Computed values

Hf3ZrNb8 (R3m, no. 160) by r²SCAN → energy of formation 0.06 eV per atom
CsRb3Au6S5 (P31m) by r²SCAN+rVV10 → energy of formation -0.71 eV per atom
Pd8AgZn2 (C2/m) by r²SCAN → energy of formation -0.27 eV per atom
Sr6Sb2AsS (P21/c, no. 14) by r²SCAN+rVV10 → energy of formation -1.41 eV per atom
Ti3Ni2Rh (P4/mmm, no. 123) by r²SCAN → energy of formation -0.49 eV per atom
Sr2CePuO6 (P21/c, no. 14) by r²SCAN → energy of formation -3.39 eV per atom
Ba7Sr2 (P-31m, no. 162) by r²SCAN → energy of formation -0.01 eV per atom
Rb2LiLuBr6 (Fm-3m) by r²SCAN+rVV10 → energy of formation -2.01 eV per atom